Calculated properties

We ran HSEsol on CdHg4S5 in No. 8 and found that its theoretical minimum direct energy gap is 0.565 eV.
We ran r²SCAN+rVV10 on the (010) surface of Sc3BiS6 in P21/m (5.6 Å film) and found that its theoretical minimum direct energy gap is 2.070 eV.
When the CsAcSSe (11-20) surface in No. 160 (4.5 Å slab) is calculated with TASK, the theoretical minimum direct energy gap is 4.191 eV.
We ran HSE06 on Ge2Si in No. 10 and found that its theoretical minimum direct energy gap is 1.102 eV.
Experiment gives bulk BaTiO3 (P4mm) a smallest direct gap of 3.05 eV (298 K, optical absorption). When the (100) surface of BaTiO3 in C2/m (12.9 Å film) is calculated with HISS, the theoretical minimum direct energy gap is 5.737 eV.
We ran TASK on the FrLiHgSe2 (100) surface in No. 119 (6.6 Å slab) and found that its theoretical minimum direct energy gap is 1.597 eV.
We ran HSE06 on In4GaP4As in No. 44 and found that its theoretical minimum direct energy gap is 1.220 eV.
When ScAgSe2 in P-3m1 is calculated with HSE06, the theoretical minimum direct energy gap is 2.272 eV.